Simulation summary

1. WMoSe4, sheet, on the lattice of WMoS4: PBE electron affinity χ 3.7 eV
2. HgGeSe2, two-dimensional structure: PBEsol (remark: doubtful) electron affinity χ 5.4 eV
3. SnPt2SSe5, two-dimensional structure, +1% in-plane uniaxial strain perpendicular to the shortest lattice vector: PBE (remark: doubtful: the k-points may have missed a band edge, or a crossing of bands) electron affinity χ 4.6 eV
4. InS, two-dimensional structure, +1.6% in-plane uniaxial strain perpendicular to the shortest lattice vector: PBEsol+D3(BJ) electron affinity χ 4.7 eV
5. SnMgO2, sheet, +2% biaxial strain in its plane: PBEsol electron affinity χ 2.9 eV
6. V2MoReSeS7, two-dimensional structure: HSEsol (remark: doubtful) electron affinity χ 4.8 eV
7. GeBi2Te4, two-dimensional structure: revPBE (remark: doubtful) electron affinity χ 4.2 eV
8. Sb2STe2, two-dimensional structure: PBE+D3(BJ) (remark: doubtful) electron affinity χ 4.8 eV
9. Hf3S5Se, two-dimensional structure, in-plane strain: +1.5%, biaxial: r2SCAN electron affinity χ 5.0 eV
10. MoS2, two-dimensional structure, fixed MoSe2 cell: LDA electron affinity χ 4.9 eV
11. BN, two-dimensional structure: HSE06@PBE electron affinity χ 1.0 eV
12. Hf2ZrS2Se4, sheet, +2.25% uniaxial strain in its plane, at right angles to a shortest lattice vector, other dimensions held: PBEsol electron affinity χ 5.1 eV
13. CrGaBr6, two-dimensional structure: PBE electron affinity χ 4.9 eV
14. AsP, two-dimensional structure, in-plane strain: +1.5%, biaxial: PBE+D3 electron affinity χ 3.8 eV
15. GaTe, two-dimensional structure: PW91 electron affinity χ 3.9 eV
16. CdI2, sheet: rSCAN electron affinity χ 3.8 eV
17. Sb2Se2Te, sheet: HSE06@PBE (remark: doubtful) electron affinity χ 4.5 eV
18. ScBCO, two-dimensional structure: PBEsol (remark: doubtful) electron affinity χ 4.3 eV
19. ZnGeCl6, sheet: PBEsol electron affinity χ 5.0 eV
20. In3GaTe2Se2, two-dimensional structure, -1% in-plane uniaxial strain perpendicular to the shortest lattice vector: PBE+D3 (remark: doubtful) electron affinity χ 4.3 eV
21. BiTeI, two-dimensional structure, in-plane strain: +0.75%, biaxial: PBEsol+D3 (remark: doubtful) electron affinity χ 4.1 eV
22. GaS, sheet: PBEsol electron affinity χ 3.8 eV
23. Bi3SbTe6, two-dimensional structure, uniaxial strain of +2.4% parallel to the shortest primitive vector: revPBE+D3(BJ) electron affinity χ 4.3 eV
24. WMoSe3S, sheet: HSE06 (remark: doubtful) electron affinity χ 3.8 eV